First-principles data

Crystal & Space group & System & Method & Surface energy per unit area [J/m²] \\
\hline
BCoTa & Pnma & (102) facet & r²SCAN & 3.33 \\
gallium arsenate (GaAsO4) & P-421m & (210) facet & r²SCAN & 1.09 \\